First-principles data

Al4SbAs2P (P-42m) | PBE | density: 3.494 g/cm^3 | average nearest-neighbor distance: 2.473 Å | a-axis lattice constant: 5.802 Å | cell parameter along the c axis: 5.796 Å | mean bond length between the Al site and its 4 nearest neighbours: 2.513 Å
ReMoS3Se (P3m1) | r2SCAN+SOC | D(E) averaged from about 0.2 eV below to about 0.2 eV above EF: 0.405 states/eV per atom